Calculations on a N dopant on an O site paired with an O monovacancy in A-type lanthanum sesquioxide (q = 0, 4- and 6-fold O sites, Cs symmetry) with r2SCAN yield an average N–La bond length over 3 bonds to the defect N of 2.342 Å and a net integrated spin magnetization of 1 μ_B.